Calculations on a neutral interstitial H atom (H$_{i}$) in HfN$_{3}$Ti$_{2}$ (space group P$\bar{1}$) (24-atom cell, from the pure elements) with BEEF-vdW (remark: doubtful: it includes the strain energy of another functional's geometry) yield a ΔE$_{f}$ of 2.20 eV.
With DFT-r2SCAN, we obtain for the neutral Ga self-interstitial (Ga$_{i}$) in ordered GaP$_{0.25}$As$_{0.25}$Sb$_{0.5}$ (space group Amm2) (32-atom cell, from the pure elements) a ΔE$_{f}$ of 2.27 eV.
Calculations on a neutral C-site vacancy (V$_{C}$) (next to 4 Si) in ordered Sn$_{1.5}$Si$_{2.5}$Ge$_{3}$C (space group P1) (32-atom cell, from the pure elements) with LAK (remark: doubtful: it includes the strain energy of another functional's geometry) yield a ΔE$_{f}$ of 0.05 eV.
With DFT-PBEsol, we obtain for a neutral Rh-on-Ge antisite in Sr2RuRhGe2 (space group P-4m2) (24-atom cell, from the pure elements) a ΔE$_{f}$ of 2.33 eV.
With optPBE-vdW, we obtain for a neutral La-site vacancy (V$_{La}$) in LaMnO$_{3}$ (space group Pnma) (40-atom cell, from the pure elements) (remark: doubtful: it includes the strain energy of another functional's geometry) a ΔE$_{f}$ of 6.39 eV.
Calculations on neutral Ga on the In site (Ga$_{In}$) (site 1 of 2) in GaIn$_{3}$N$_{6}$Sc$_{2}$ (space group C2/m) (36-atom cell, from the pure elements) with MACE-MPA-0+D3(BJ) (machine-learned potential) yield a ΔE$_{f}$ of -0.52 eV.
Calculations on a neutral Se-site vacancy (V$_{Se}$) (5-fold site) in Ca$_{6}$Se$_{8}$Y (space group Fm$\bar{3}$m) (30-atom cell, from the pure elements) with DFT-HSE06 (remark: doubtful: it includes the strain energy of another functional's geometry) yield a ΔE$_{f}$ of -0.01 eV.
With DFT-HSE06, we obtain for a neutral vanadium-site vacancy (v$_{V}$) in Rh$_{6}$TaV (space group P4/mmm) (32-atom cell, from the pure elements) (remark: doubtful: it includes the strain energy of another functional's geometry) a ΔE$_{f}$ of 3.82 eV.
Calculations on a neutral Ru-site vacancy (V$_{Ru}$) in Ir$_{3}$RuSc$_{4}$ (space group I4/mmm) (32-atom cell, from the pure elements) with PET-MAD-S 1.6 (machine-learned potential) yield a ΔE$_{f}$ of 1.10 eV.
Calculations on a neutral F vacancy in MnTiF6 (space group R-3) (32-atom cell, from the pure elements) with r²SCAN+rVV10 (remark: doubtful: it includes the strain energy of another functional's geometry) yield a ΔE$_{f}$ of 5.50 eV.
Calculations on neutral Sn on the S site (Sn$_{S}$) (site 5 of 8) in PtS$_{8}$SnTi$_{2}$ (space group P3m1) (36-atom cell, from the pure elements) with MACE-MPA-0 (machine-learned potential) (remark: doubtful: it includes the strain energy of another functional's geometry) yield a ΔE$_{f}$ of 1.03 eV.
Calculations on a neutral Te vacancy in Zn3S2Te (space group R3m) (24-atom cell, from the pure elements) with DFT-r2SCAN yield a ΔE$_{f}$ of 2.54 eV.